harmonic transition-state theory on r2SCAN+rVV10//rev-vdW-DF2 predicts that the reaction Ni(CH2CHCH2)2* → Ni(CH2CHCH2)* + CH2CHCH2* on Ni-terminated δ-Ni2Si(100) (axes b < a < c) precovered with 7.6 H per nm² (supercell area of 1.05 nm²) (remark: the same calculation in rev-vdW-DF2 missed its lab check on clean surfaces' barriers; may be too fast, as any rise to the separated fragments isn't counted) has a log10 of the rate constant of the forward reaction in s⁻¹ at 200 °C of 12.2, a log10 of the rate constant of the forward reaction in s⁻¹ at 300 °C of 12.3, a log10 of the rate constant of the forward reaction in s⁻¹ at 400 °C of 12.3 and a log10(reaction probability per collision from the gas) at 300 °C, site blocking by the layer ignored of 0.0.
r2SCAN + T-matrix gives As in an interstitial position in bixbyite In2O3 (charge state +3) (remark: not checked against measurements; the defect's scattering is probably a little low; a charged defect's resonance can depend on the cell's size; rough, as an atom is too loosely held to be harmonic) a lowest phonon scattering resonance frequency (sharp or broad) from phase-shift analysis of 0.84 THz.
ωB97M-V//ωB97X-D3(BJ) gives the gas-phase ligand exchange Ni(CH2CHCH2)Cp + Al(C2H5)3 → Ni(C2H5)Cp + Al(CH2CHCH2)(C2H5)2 (remark: not checked against measurements) an enthalpy of reaction at 298 K of 80.2 kJ mol⁻¹, a free enthalpy of reaction ΔrG at 100 °C and 1 bar of 79.7 kJ mol⁻¹, a free enthalpy of reaction ΔrG at 200 °C and 1 bar of 78.9 kJ mol⁻¹, a free enthalpy of reaction ΔrG at 300 °C and 1 bar of 77.9 kJ mol⁻¹ and a free enthalpy of reaction ΔrG at 400 °C and 1 bar of 76.9 kJ mol⁻¹.
HSE06 (partly with r2SCAN force constants) + T-matrix and Boltzmann transport gives Cu at the Sn position in rutile SnO2 [P4_2/mnm, tetragonal] (charge state -1, 2 unpaired electrons, free-carrier scattering neglected, defect concentration 1 × 10²⁰ cm⁻³) (remark: the same calculation in r2SCAN missed its lab check on dopants that give free carriers; the defect's scattering is probably a little low; leaves out scattering by the defect's spin or reorientation) an average inverse phonon lifetime due to defects at 1.5 THz of 0.49 ns⁻¹, an average inverse phonon lifetime due to defects at 2 THz of 1.6 ns⁻¹, an average inverse phonon lifetime due to defects at 3 THz of 15 ns⁻¹, an average inverse phonon lifetime due to defects at 4 THz of 44 ns⁻¹, an average inverse phonon lifetime due to defects at 6 THz of 44 ns⁻¹ and an average inverse phonon lifetime due to defects at 8 THz of 40 ns⁻¹.
r2SCAN+rVV10 gives the reaction N-H* + AlCl3 → N-AlCl2* + HCl (first ligand exchange) on TiN(111) surface with every next-layer N site occupied by NH (0.93 nm² supercell) an Al-N bond length of the newly formed bond in the product of 1.86 Å.
PBEsol on r2SCAN+rVV10 geometries gives a shorted capacitor of wurtzite AlN (0001) between IrAl(110) electrodes (8 cation planes thick, CsCl-type IrAl strained to fit the film, abrupt single-domain model, polarized from bottom to top, with one N vacancy in the outermost layer at the bottom interface, one per 83 Å², neutral cell) (remark: not checked against measurements; the electrode is strained by up to 5.8%; an electrode reconstructed) an uncorrected E_vac relative to N2 at 0 K of 2.04 eV.
HSE06 predicts that a Ge dangling bond (backed by two Si and one Ge) near the interface of SiO2 on relaxed Si0.5Ge0.5(001) (0.9 Å into the Si0.5Ge0.5 from interface 1, total charge 0, reaction: Ge• + NH3 → Ge-NH2 + H) (remark: one path at one site in one model; the bonds that change differ from those named; the released atom ends up bonded, not free; not checked against measurements) has a back-reaction barrier, Eb,rev of 0.10 eV.
r2SCAN predicts that a (11-20) slab of hexagonal ZrB2 [P6/mmm, hexagonal] (stepped AlB2-type slab (15.8 Å thick, 5.49 × 7.10 Å lateral cell), one of its two surfaces, B at 2.44 Å depth below the top atom) has a partial charge from Bader analysis of -0.76 e and a closest B–B separation of 1.766 Å.
PBEsol gives a single In adatom at an A step (with a square microfacet) of Cu(111) a total-energy difference, adatom at the base of the step minus adatom on the terrace of -0.592 eV.
r2SCAN gives a Zn atom (with a share of the trapped electrons; neighbours O at 1.90, 2.01 and 2.10 Å; nearest metal Zn at 2.49 Å; 4.36 Å from the defect) at interstitial H (charge -1; as a hydroxyl; nearest metals Zn at 2.2 Å, Zn at 2.4 Å, Zn at 2.5 Å, Zn at 2.5 Å and Zn at 2.6 Å) in non-crystalline In-Zn oxide of metal composition In:Zn = 1:3 (remark: a learned potential made the glass; it may ionize in a larger cell; metals trap two of the electrons, and in HSE06 such forms are almost never as stable as charge +1) a defect-induced increase in the s-electron population of the atom's sphere of 0.07.
ωB97M-V/SMD//B3LYP-D4 with no outer waters predicts that aqueous complex formation ([TiO(H2O)5]^2+ + C2H6O2 = [TiO(C2H6O2)(H2O)3]^2+ + 2 H2O) (ligand, in any protonation state: ethylene glycol) (remark: not checked against measurements, and ωB97M-V/SMD's mean absolute error on binding constants is 9.3 log units) has a log K value for the reaction at 25 °C of 1.2 and a ΔrG° at 25 °C of -6.6 kJ mol⁻¹.
r2SCAN on r2SCAN+rVV10 geometries predicts that a surface Si atom (bonded to 3 Si, and to Zr of the adsorbate; 0.1 Å below the adsorbate-free surface's top heavy atom; one of 2 alike) beside intact adsorbed Zr(NEtMe)4 on bare Si(100), with buckled dimers (p(2×2)) (coverage 0.42 per nm²) (remark: partly dissociated, with a bond stretched by over 18%) has a Bader charge on Si in the ground state of -0.04 e and an atoms-in-molecules (AIM) charge on Si with the core vacancy present and its charge counted of -1.27 e.
r2SCAN on HSE06 geometries predicts that a B-on-N antisite defect complexed with a B-on-N antisite defect in hexagonal BN (at the measured lattice, charge -1, spin 1/2, about Cs symmetry, nucleus: B with 3 N at 1.45 to 1.47 Å, 3.1 Å from the atom with the most spin, mean of 2 alike) has an e²qQ/h for ¹¹B of 3.65 MHz and a N↑ − N↓ in the atom's Voronoi cell of 0.013 electrons.
RPBE on r2SCAN geometries gives Os at the C position in hexagonal WC [P-6m2, hexagonal] (chemical potentials bounded by the elemental phases or spontaneous vacancy formation, competing compounds not considered) (remark: not checked against measurements) an Os impurity formation energy in the W-rich limit, referenced to bulk Os of 7.91 eV and an Os impurity formation energy in the C-rich limit, referenced to bulk Os of 8.32 eV.
HSE06 predicts that a vacancy on the O sublattice complexed with Be at the Ga position in β-Ga2O3 [C2/m, monoclinic] (mean bond lengths 1.84 Å to the 4 O neighbours of the Ga site and 1.91 Å to the 3 Ga neighbours of the O site, net magnetization 1 μB at charge 0 and 0 μB at charge -1, metastable configuration of charge -1) (remark: one charge is never the lowest (negative U)) has a mass-weighted structural difference ΔQ = (Σ mi ΔR_i²)^½ between charge states 0 and -1 of 5.56 amu^½ Å and a largest single-atom relaxation between charge states 0 and -1 of 0.45 Å.
r2SCAN+rVV10 gives one N2 molecule in glassy Y2O3 (static geometry at the minimum-energy site of one simulation cell, centre 1.41 Å from the closest atom of the guest-free glass, closest contact N···O = 2.51 Å) (remark: a learned potential made the glass; bonds of the glass change; counted from a lower form of the glass) a net charge of the molecule from Bader analysis of -0.22 e, a molecular bond length of 1.121 Å, a largest single-atom displacement of the glass network of 2.35 Å and a deformation energy of the glass of 0.19 eV.
PBEsol on rescaled r2SCAN geometries predicts that a free-standing wire, 0.95 nm across and running along [110], of cubic Al2Sc [Fd-3m, cubic] (Al14Sc7 per period, 21 atoms in total) (remark: the density wasn't fully converged) has a DOS at EF of 1.37 states/(eV atom).
rev-vdW-DF2 predicts that an ordered monolayer of the alcohol C8H18O (R-OH → RO* + H*, R = octyl, H* on a surface anion) on clean MgO(100) surface (grafting density 4.55 molecules/nm², 2 per simulation cell) (remark: not checked against measurements; protons moved, so the layer isn't quite the equation's product) has a monolayer formation energy per molecule from the uncoated substrate and the vapor (negative values favorable) of -1.37 eV and a grafting energy per unit area from the vapour onto the ungrafted surface (negative = favourable) of -6.2 eV/nm².
all-electron r2SCAN ΔSCF on r2SCAN+rVV10 geometries predicts that a C atom (bonded to 3 H and P; one of 3 alike) of gaseous trimethylphosphine (PMe3) (isolated gas-phase molecule) has a C 1s binding energy shift relative to C bonded to 4 H in gas-phase CH4 of -0.56 eV.
r2SCAN+rVV10 predicts that a parallel bilayer of boron phosphide in Ab Bc stacking (sites lettered from the bottom, anions in capitals) has a vertical distance between the nearest atomic planes of adjacent layers of 3.740 Å, a rigid-layer shear (C) mode frequency of 28.6 cm-1 and a LB mode frequency (rigid-layer approximation) of 65.9 cm-1.
r2SCAN+rVV10 gives lutetium-doped Hf0.5Zr0.5O2 in the polar Pca2_1 phase, Lu on 6.25% of cation sites with compensating V_O on 1.56% of O sites ((111) film, -2% biaxial strain, one Hf15Zr15Lu2O63 SQS) (remark: not checked against measurements) a calculated band-gap energy (counting any defect levels) of 3.76 eV.
a mean-field microkinetic model on RPBE//rev-vdW-DF2 (worse than guessing on published processes) gives thermal atomic layer deposition of Pt on Pt(111) using Pt(CH3)3Cp followed by H2O (doses: 10 Pa for 2 s then 100 Pa for 10 s, with 5 s purges) (remark: this model missed its lab check; the precursor already loosens a ligand as it lands; the model has no sink for the precursor's carbon, so any that stays limits growth; no growth of Pt; that may be false, as this functional puts deposition too far uphill) a net Pt GPC at 100 °C of 0.00 atoms/nm², a net Pt GPC at 200 °C of 0.00 atoms/nm², a net Pt GPC at 300 °C of 0.00 atoms/nm² and a net Pt GPC at 400 °C of 0.00 atoms/nm².
r2SCAN gives an O atom (bonded to 4 Zn; 3.96 Å from the defect) at an O vacancy (charge 0; the missing O was bonded to 5 Zn; nearest metals Zn at 1.9 Å, Zn at 2.0 Å, Zn at 2.1 Å, Zn at 2.4 Å and Zn at 2.6 Å) in non-crystalline Ga-Zn oxide of metal composition Ga:Zn = 1:5 (remark: not checked against measurements; a learned potential made the glass; with the core hole its sign may differ) an O 1s BE shift (initial state only) vs. mean O BE of the defect-free film of 0.28 eV and an initial-state O 1s core-level binding energy shift relative to the same atom in the defect-free structure of -0.07 eV.
HSE06 on r2SCAN geometries predicts that the 48 Ga atoms in non-crystalline Ga-Zn oxide of metal composition Ga:Zn = 2:1 (quenched sample no. 3, free of defects) (remark: such values missed their lab check; a learned potential made the glass) has a site-averaged absolute value of C_Q for ⁷¹Ga (all Ga sites) of 15.6 MHz, a mean absolute ⁷¹Ga quadrupolar coupling constant C_Q over the 37 sites coordinated by 4 O atoms of 15.5 MHz and a mean absolute ⁷¹Ga quadrupolar coupling constant C_Q over the 11 sites coordinated by 5 O atoms of 15.6 MHz.
LAK on r2SCAN geometries gives an O atom (bonded to 1 Ga and 2 Zn; 2.98 Å from the defect) at interstitial H (charge -1; as H on metal; nearest metals Ga at 1.7 Å, In at 1.8 Å, Zn at 3.0 Å, In at 3.0 Å and Zn at 3.1 Å) in amorphous In-Ga-Zn oxide (In:Ga:Zn = 2:1:2) (remark: such values missed their lab check; a learned potential made the glass; usually not the lowest form at this charge; includes a lasting rearrangement of the glass) a C_Q(¹⁷O) of 2.42 MHz.
PBEsol gives the band of the antisymmetric C-H stretch of CH3 bonded to Al and Ir (the higher in wavenumber of 2 such; one mode per cell) at the reacting site before the step Cl* + AlMe2* → AlMe2Cl (earlier: AlMe2Cl monomer dissociates at its bond to Cl) on adsorbate-free Ir(111) (1.0 nm² surface cell) (remark: not checked against measurements) an integrated IR absorption intensity per cell, polarised along the surface normal of 0.0 km/mol.
r2SCAN+rVV10 predicts that Hf at the Zn position in tetragonal ordered Mg0.5Zn0.5Se [P-4m2, tetragonal] (alloy with an ordered atomic arrangement) (remark: the spin is unsure) has an unpaired electron number in the q = +2 state of 0.0, an unpaired electron number in the q = +1 state of 1, an unpaired electron number in the q = 0 state of 0.0 and a local magnetic moment on the Hf atom in charge state +1, within its PAW sphere of 0.57 Bohr magnetons.
r2SCAN gives W on Zr's site in HfZrO4 [P-1] (an ordered alloy) (remark: the spin is unsure) an unpaired electron number in the q = -2 state of 0.0 and an unpaired electron number in the q = -3 state of 1.
r2SCAN+rVV10//rev-vdW-DF2 predicts that SiFCH3(ads) → SiCH3(ads) + F(ads) on HfSi(210) (Si termination, b < c < a setting) (remark: the same calculation in rev-vdW-DF2 missed its lab check) has an activation energy from the adsorbed reactant of 0.17 eV.
harmonic transition-state theory on optB88-vdW//rev-vdW-DF2 gives CH3CHCH3* → CH3CHCH2* + H* on θ-CuAl2(101) (Al/Cu-terminated) (remark: the same calculation in rev-vdW-DF2 missed its lab check on barriers) a log10 of the rate constant of the forward reaction in s⁻¹ at 200 °C of -1.1, a log10 of the rate constant of the forward reaction in s⁻¹ at 300 °C of 1.3, a log10 of the rate constant of the forward reaction in s⁻¹ at 400 °C of 3.1 and a common logarithm of the rate constant of the back reaction in s⁻¹ per site, at 300 °C and unit coverages of 6.5.
RPBE//r2SCAN+rVV10 predicts that the reaction CH3(g) + H* → CH4(g) (abstraction by a radical) at a surface N adatom on InN(0001) 2×2 (N adatoms, H-covered) (1.30 nm² supercell) (remark: r2SCAN+rVV10 missed its lab check on barriers; a higher saddle may lie on the way; the barrier may be largely the molecule's release from another site) has a ΔE‡ measured from the infinitely separated reactants of 0.31 eV and a reverse activation barrier measured from the adsorbed final state of 0.41 eV.
r2SCAN+rVV10 predicts that a wurtzite-phase Ga0.67Sc0.33N(0001) layer between two iridium (111) contacts held at the same potential (monodomain layer 8 cation planes thick, lower-fraction cation ordered into zigzag chains, abrupt junctions, fcc Ir strained to be commensurate with the layer, plane index rising toward the interface P points to) (remark: not checked against measurements) has a mean QTAIM charge of the cations in cation plane 1 of 1.67 e, a mean QTAIM charge of the cations in cation plane 2 of 1.69 e, a mean QTAIM charge of the cations in cation plane 3 of 1.69 e, a mean QTAIM charge of the cations in cation plane 4 of 1.69 e, a mean QTAIM charge of the cations in cation plane 5 of 1.70 e and a mean QTAIM charge of the cations in cation plane 6 of 1.69 e.